First-principles data

Crystal  Symmetry  System  Theory  Remark  Result
InTlCs2I4  P2/m  -  GGA-PBEsol  doubtful: it includes the strain energy of another functional's geometry  E_mix (ref. CsTlI2 and CsInI2, both P-3m1) 0.093 meV/atom
Sn2TaS3Se3  Cm  two-dimensional (2D) nanosheet, 1L  r²SCAN+D3(BJ)+SOC  -  DOS within ~0.2 eV of E_F 0.188 states/eV per atom
CrSiTe3  R-3  -  LDA  doubtful: the gap is so narrow that the bands may be inverted  electron effective mass 0.92 m0
ordered Sn0.5Ge0.5O2  I41/a  (001) facet, film 8.2 angstroms in thickness  HSE06@PBE  -  EA 6.64 eV